Simulation summary

- ScAsTe [Pnma]: r2SCAN meta-GGA energy of the cheapest swap of two unlike atoms 1.11 eV